| crystal | symmetry | case | theory | remark | result |
|---|---|---|---|---|---|
| LaCl3 (10-10) | - | reaction La* + 3 Cl* + Hhfac(g) → La vacancy + LaCl2(hfac)(g) + HCl(g) at a top La atom (originally bonded to 8 Cl), 1.96 nm² supercell | rev-vdW-DF2//r²SCAN+rVV10 | r2SCAN+rVV10 missed its lab check on which materials etch | overall reaction energy per removed atom 3.95 eV |
| CuAl2 | I4/mcm | substrate-free layer, 0.57 nm thick, parallel to the (110) plane, 5-layer slab, Al-terminated on both sides, outermost Al–Al interlayer spacing 1.35 Å before relaxation, ordered H adlayer on the top surface at 4.9 atoms/nm² | r²SCAN | - | geometry-optimised interlayer separation (layers 1 and 2 from the top) 1.476 Å; geometry-optimised interlayer separation (layers 2 and 3 from the top) 0.628 Å; geometry-optimised interlayer separation (layers 3 and 4 from the top) 0.912 Å |
| gaseous NF2Cl⁺ | - | doublet, cation of: chlorodifluoroamine | ωB97X-D3(BJ) | - | harmonic wave number ν̃ of vibration 1 of 6 in order of increasing energy 394 cm-1; harmonic wave number ν̃ of vibration 2 of 6 in order of increasing energy 445 cm-1; harmonic wave number ν̃ of vibration 3 of 6 in order of increasing energy 514 cm-1; harmonic wave number ν̃ of vibration 4 of 6 in order of increasing energy 757 cm-1; harmonic wave number ν̃ of vibration 5 of 6 in order of increasing energy 1196 cm-1; harmonic wave number ν̃ of vibration 6 of 6 in order of increasing energy 1234 cm-1 |
| Mo + Mo system (two neutral atoms in free space) | - | head-on approach along the lowest potential curve found, at the stated c.m. energy | scalar-relativistic ωB97M-V | not checked against measurements | distance of closest approach at 1 eV 1.644 Å; distance of closest approach at 3 eV 1.584 Å; distance of closest approach at 10 eV 1.469 Å; distance of closest approach at 30 eV 1.316 Å; distance of closest approach at 100 eV 1.106 Å; distance of closest approach at 300 eV 0.901 Å |
| O on N's site in a stack of amorphous HfO2 between TiN(001) electrodes | - | in the electrode's outer plane at interface 1, at a site bonded to 5 Ti, 8.6×10¹³ per cm² | PBEsol | one site in one model; only its sign was checked against measurements | electron barrier shift (positive for an increase in effective work function) -0.04 eV |
| YSi | Cmcm | native Si interstitial | LAK + defect scattering theory | not checked against measurements | Δρ_0,avg/c in the dilute limit 51.7 μΩ cm per at.% |
| gas-phase reaction MoCl3 → MoCl2 + Cl | - | - | a collision-limit estimate on ωB97M(2)//PBE0-D3(BJ) | not checked against measurements | upper limit of log10 k∞ (k∞ in s⁻¹) at 200 °C -25.7; upper limit of log10 k∞ (k∞ in s⁻¹) at 300 °C -18.3; upper limit of log10 k∞ (k∞ in s⁻¹) at 400 °C -13.0 |
| clean In2O3(111) (bixbyite, space group Ia-3) | - | C atom (in C2H5S; bonded to 3 H and C) of reacted EtSH (split into C2H5S (on In) and H (on O)), adsorbate coverage of 0.56 per nm² | r²SCAN on r²SCAN+rVV10 geometries | other products may be lower | net Bader charge of the carbon atom in the ground state 0.10 e; atoms-in-molecules (AIM) charge on C with the core vacancy present and its charge counted -1.10 e; core-hole-induced increase in the adsorbate's Bader electron count (overestimates CT) 0.18 |
| breaking of the Al–O bond in the Al2O3 model compound Al(OH)2(H2O)-OAl(OH)2(H2O) by the HO2⁻ ion (its O–O bond remaining unbroken) under aqueous conditions | - | 1 M etchant, 3 more waters treated explicitly, bond from the metal to the incoming group forms first | PBE0-D3(BJ)/SMD//B3LYP-D4 | this method missed its lab check; includes the metal's uptake of water; the metal may hold too few waters; forms with a further bridge, which can be much lower, were left out | Gibbs free energy of the product complex relative to the separated reactants at 25 °C -36.5 kJ mol⁻¹ |
| gas-phase dissociative electron attachment e⁻ + AlMe2(NiPr2) → AlMe(NiPr2) + CH3⁻ | - | - | ωB97M-V//ωB97X-D3(BJ) | not checked against measurements | thermochemical threshold at 0 K 3.64 eV |
| TiSi2 | Fddd | stoichiometric crystal, with a the shortest axis and c the longest | RPBE + transition-state theory with r²SCAN vibrations | the same calculation in r2SCAN missed its lab check on diffusion in compounds; leaves out a mechanism that could be faster; a lower path may exist | E_a of Si net-transport diffusivity (not tracer) at 300 °C, ∥ c 2.63 eV; log₁₀ of the c-axis Si diffusivity for net mass transport (not the tracer diffusivity) in cm²/s at 100 °C -36.3; log₁₀ of the c-axis Si diffusivity for net mass transport (not the tracer diffusivity) in cm²/s at 300 °C -23.9; log₁₀ of the c-axis Si diffusivity for net mass transport (not the tracer diffusivity) in cm²/s at 400 °C -20.5 |
| near-interface Si dangling bond (back bonds: 2 N, 1 O) in Si4O5N2 on Si(001) | - | 4.1 Å into the amorphous Si4O5N2 from interface 1, total charge 0, reaction: Si-H + H2O → Si-OH + H2 | r²SCAN | one path at one site in one model; an end point may not be fully relaxed; more than one step, with one saddle converged; only H's modes are counted, with one too many at the saddle; not checked against measurements | vibrational zero-point term in the forward activation barrier for ¹H -0.002 eV; ZPE correction to the forward barrier (D) -0.001 eV; ΔZPE of the reverse barrier with hydrogen 0.203 eV; ZPE(transition state) − ZPE(final state) for deuterium 0.144 eV; zero-point vibrational energy (ZPVE) correction to the energy of reaction, with H -0.205 eV; difference in zero-point energy between products and reactants, with deuterium -0.145 eV |
| N2 adsorbed on the Si-terminated Mo5Si3(110) surface | - | - | r²SCAN+rVV10//rev-vdW-DF2 | the same calculation in rev-vdW-DF2 missed its lab check | E_ad (negative = bound) -0.50 eV; formation energy (reference species: NH3(g), H2(g)) 1.48 eV |
| reactant-complex minimum on the gas-phase potential energy surface for the oxidative addition RuCl2(CO)2 + NH3 → RuH(NH2)Cl2(CO)2 | - | multiplicity = 1 | ωB97X-D3(BJ) | - | molar entropy at 298 K and 1 bar referenced to the isolated reactants -142.7 J/(mol K); Hirshfeld charge of the first reactant fragment -0.25 e |
| B-Nb2O5 | C2/c | interstitial Cu | HSE06 | a lower state may be missing; this method missed its lab check | lowest stable charge state q 0.00 e |
| 4H-SiC | P63mc | substitutional Na on the Si site, 4H structure, k site of the Si sublattice, charge state 0, 2S = 3, n_def = 1e20 cm⁻³, isotropic average | PBEsol (partly with r²SCAN force constants) + T-matrix and Boltzmann transport | the same calculation in r2SCAN missed its lab check; leaves out scattering by the defect's spin or reorientation; the change in the bonds probably reaches beyond the atoms calculated; from a small supercell, whose images affect the defect strongly | decrease in the lattice contribution to the thermal conductivity at 300 K 61 %; defect contribution to the thermal resistivity at 300 K 3.6 m K/kW |
| beta-Si3N4 | P63/m | substitutional Hf on the Si site, Q = -1, S = 1/2, point group ~Cs | DD-PBE0 on HSE06 geometries | - | net spin magnetization summed over all Hf sites 0.38 electrons; net spin magnetization summed over all N sites 0.30 electrons; net spin magnetization summed over all Si sites 0.32 electrons |
| SiClF3* on the Si-terminated RhSi(011) surface (MnP structure type, axes b < a < c) | - | - | detailed balance with unit sticking on rev-vdW-DF2 | this method missed its lab check on binding energies | common logarithm of the desorption rate coefficient k_des in s⁻¹ at 200 °C 13.0; common logarithm of the desorption rate coefficient k_des in s⁻¹ at 300 °C 13.3; common logarithm of the desorption rate coefficient k_des in s⁻¹ at 400 °C 13.6 |
| BuSH adsorbed on bare RuO2(110) | - | molecular adsorbate, areal density 0.85 nm⁻² | r²SCAN+rVV10 | the slab's magnetism is unchecked; the slab's magnetism is probably much exaggerated; at best metastable, as a reacted form is lower in r2SCAN+rVV10 | surface deformation energy 0.17 eV; adsorbate preparation energy 0.18 eV; adsorbate-surface interaction energy E_int at the adsorbed geometry -2.62 eV; E_c^nl contribution to E_ads -0.64 eV |
| A-La2O3 | - | atom: O with 6 La at 2.73 Å | r²SCAN ΔSCF | such values missed their lab check | O 1s core-level binding energy shift relative to the average over O sites in the perfect crystal -0.27 eV |
| interstitial H in amorphous In-Ga-Zn oxide (In:Ga:Zn = 2:1:1) | - | mean over sites | HSE06 | a learned potential made the glass; not checked against measurements; the RPA puts such levels lower in energy | depth of the (+1/-1) level below the conduction band edge with only the hydride included in charge state -1 -1.03 eV |
| ZrAl | Cmcm | 0.2 at% Al above stoichiometry | r²SCAN + transition-state theory with r²SCAN vibrations | this method missed its lab check on diffusion in compounds; a lower path may exist | Arrhenius activation energy of the a-axis mass-transport diffusion coefficient of complete formula units (not a tracer coefficient) at 300 °C 3.87 eV; log10[D_f.u. (cm² s⁻¹)] for net mass transport, not tracer diffusion, at 100 °C, ∥ a -54.7; log10[D_f.u. (cm² s⁻¹)] for net mass transport, not tracer diffusion, at 300 °C, ∥ a -36.6; log10[D_f.u. (cm² s⁻¹)] for net mass transport, not tracer diffusion, at 400 °C, ∥ a -31.5; D_0 for net transport of whole formula units (not tracer), ∥ a 0.003 cm²/s; activation volume for net-transport (non-tracer) diffusion of whole formula units along the a axis 0.98 atomic volumes |
| elementary step C2H6* → 2CH3* on silicon-terminated PtSi(011) (indexed with b < a < c) | - | - | optB88-vdW//rev-vdW-DF2 | not checked against measurements | ΔE of reaction with adsorbates at infinite separation -1.57 eV |
| CdTe | F-43m | Na on Cd's site at the intrinsic stacking fault on (111), charge -1 | r²SCAN | not checked against measurements | dopant segregation energy at the site closest to the fault plane, taken from the side of the polar fault with the lower dopant energy, negative values meaning segregation is favored -0.008 eV; dopant segregation energy at the most favorable site near the fault, taken from the side of the polar fault with the lower dopant energy, negative values meaning segregation is favored -0.011 eV |
| gaseous ZrCpMe | - | name: (cyclopentadienyl)(methyl)zirconium | ωB97M-V//ωB97X-D3(BJ) | - | ground state multiplicity M 3 |
| clean Ru(0001) vs. a-Si3N4, σ(NH2) = 4.3 nm⁻², σ(NH) = 4.3 nm⁻² | - | initial uptake of bis(ethylcyclopentadienyl)ruthenium after the inhibitor trimethoxy(propyl)silane (100 Pa; a full layer wherever it stays), 10 Pa precursor partial pressure | transition-state theory on optB88-vdW//r²SCAN+rVV10 (no better than guessing on published processes) | r2SCAN+rVV10 missed its lab check on sticking probabilities; first steps on ideal surfaces, not a film's selectivity; one patch of a glass that a learned potential made; the slab has a lower form; this approach missed its lab check on selectivity; uptake on Ru(0001) is rough; uptake on Si3N4 is rough | log10 of the uptake rate ratio of Ru(0001) to Si3N4 at 150 °C 3.1; log10 of the uptake rate ratio of Ru(0001) to Si3N4 at 250 °C 2.4; log10 of the uptake rate ratio of Ru(0001) to Si3N4 at 350 °C 2.0 |
| bare AlN(10-10) | - | surface Al atom (bonded to 4 N; 0.8 Å below the surface's top heavy atom; one of 6 alike) | HSE06 ΔSCF on r²SCAN+rVV10 geometries | its lab check passed, but had no case like this; its calibration, in a metal, may not carry over | Al 2p3/2 BE (vs. E_vac, one-point calibration to experiment) 77.02 eV |
| (2×2)-O_hcp/Ru(0001) at θ_O = 0.25 | - | C atom (bonded to O and 2 C) of intact adsorbed acetone, adsorbate coverage of 0.99 per nm² | r²SCAN ΔSCF on r²SCAN+rVV10 geometries | not checked against measurements | core-level C 1s binding-energy shift (relative to C bonded to O and 2 C in gaseous acetone, after adding the adsorbate-free surface's work function) -2.60 eV; initial-state part of the C 1s shift (relative to C bonded to O and 2 C in gaseous acetone, after adding the adsorbate-free surface's work function) 1.96 eV; final-state (screening) part of the C 1s shift (relative to C bonded to O and 2 C in gaseous acetone, after adding the adsorbate-free surface's work function) -4.56 eV |
| amorphous Al2O3 with 7.2 OH per nm² | - | reaction O-H* + WOCl4 → O-WOCl3* + HCl, 1.11 nm² cell | optB88-vdW//r²SCAN+rVV10 | r2SCAN+rVV10 missed its lab check on barriers; a higher saddle may lie on the way; includes a surface proton's move; one patch of a glass that a learned potential made; other bonds change too; the slab has a lower form | energy barrier with respect to the adsorbed state 0.39 eV |
| amorphous SiO2 with 4.1 Si-CH3 groups/nm² | - | O atom (in OH; bonded to H, and to C of the surface; accepting an H bond from O, donating an H bond to O) of reacted H2O2 (split into OH (on Si) and CH4O (with CH3 from the slab, with no bond to the surface)), adsorbate coverage of 0.69 per nm² | HSE06 ΔSCF on r²SCAN+rVV10 geometries | its lab check passed, but had no case like this; one small patch, and a learned potential made the glass; other products may be lower | oxygen 1s ionisation energy referred to the adsorbate-free surface's vacuum level after calibration against a single measured line 538.15 eV; binding energy offset of the oxygen 1s photoemission peak from the substrate's own peak 0.87 eV |
| monoclinic ZrO2 | - | substitutional C on the O site, charge -1, spin 1/2, on the O site with 4 Zr at a mean 2.21 Å, about C1 symmetry, nucleus: Zr with 6 O at 2.10 to 2.25 Å and 1 C at 2.24 Å, 2.24 Å from the atom with the most spin | HSE06 | this charge is never the stable one | f-orbital spin population in the atom's PAW sphere 0.001 electrons |
| the reaction CH2C(CH2)NCH* → CH2C(CH2)N* + CH* on Si-terminated CoSi2(111) | - | - | r²SCAN+rVV10//rev-vdW-DF2 | the same calculation in rev-vdW-DF2 missed its lab check | E_TS − E_IS, with the adsorbed reactant as initial state 0.89 eV |